DFT results

| compound | symmetry | case | functional | E_surf [J/m²] |
|---|---|---|---|---|
| trigonal NiRh₃Ga₂(0001) | P3̄m1, trigonal | half a layer of Rh termination above Ga | r2SCAN | 2.06 |